When Zr$_5$NiSb$_9$(001) surface (P4/n) is calculated with PET-MAD, on structures that it relaxed and DFT didn't (remark: on (001), next to Sb and Zr), the machine-learned force field (MLFF) energy of side-by-side H$_2$ dissociation products at MLFF-optimized geometries is 0.62 eV.